Calculated properties

At the HSE06 hybrid DFT level, InGa$_{2}$Al$_{3}$As$_{4}$Sb$_{2}$ in Cm (remark: doubtful: it includes the strain energy of another functional's geometry) shows an energy of mixing from In3Al3As4Sb2 and Ga3Al3As4Sb2 in the Cm structure of 0.187 meV/atom.